HfSiO4 (space group P2/c) by PBE0 => calculated band gap 6.49 eV [measured: HfSiO4 (amorphous): band gap = 6.0 eV]
hexagonal LaCl3, (0001)-oriented surface, 10.8 Å film by PBE => E_vac − E_VBM 6.88 eV
ordered Hf0.5Zr0.5Si (space group P2_1/c), (1 0 0)-oriented surface, 12.2 Å film by r2SCAN+SOC => near-Fermi-level density of states (DOS, window half-width ≈ 0.2 eV) 0.442 states/eV per atom
hexagonal close-packed Al, (11-20)-oriented surface, 7.1 Å film by PBE => workfunction 4.12 eV [measured: Al (Fm-3m): work function = 4.3 eV (approximate value)]
ordered Hf0.5Zr0.5O2 (space group I-4m2), (1 0 0)-oriented surface, 8.0 Å film by HSE06@PBE => E_vac − E_CBM 2.04 eV
ordered Hf0.75Zr0.25O2 (space group Pmm2), neutral O self-interstitial, 24-atom cell by HSE06@PBE => calculated widest band gap in the vicinity of the Fermi level 6.157 eV, calculated E_LUMO − E_HOMO 6.157 eV
Zr2HfN3 (space group I4/mmm), neutral Zr monovacancy, 30-atom cell, from the pure elements by r2SCAN (remark: doubtful: it includes the strain energy of another functional's geometry) => E_f 1.96 eV
InAl5Ag6O12 (space group P-31m) by MACE-MPA-0 (machine-learned potential) => transverse acoustic velocity vT in polycrystalline form 3.223 km s⁻¹, Debye temperature from elastic wave velocities 467.9 K